compound & symmetry & theory & T$_{c}$ (aniso. Eliashberg) [K] \\
\hline
BaPtAs & P63/mmc & anisotropic Eliashberg theory in PBEsol & 6.4 \\
Na$_{2}$PdH$_{4}$ (sodium palladium hydride) & I4/mmm, #139 & anisotropic Eliashberg theory in PBEsol & 0.2 \\
LiYCSe & C2/m & anisotropic Eliashberg theory in PBEsol & 6.6 \\
SrPdN & P42/mmc & anisotropic Eliashberg theory in PBEsol & 0.0 \\
LuTl3 & Pm-3m & anisotropic Eliashberg theory in PBEsol & 1.3 \\
NaCl-type PaAs & - & anisotropic Eliashberg theory in PBEsol & 0.0 \\
CsIrPtAs$_{2}$ (cesium iridium platinum arsenide) & I$\bar{4}$m2, #119 & anisotropic Eliashberg theory in PBEsol & 4.9 \\
Mo4 P1 Si1 & P4/mcc, #124 & anisotropic Eliashberg theory in PBEsol & 4.1 \\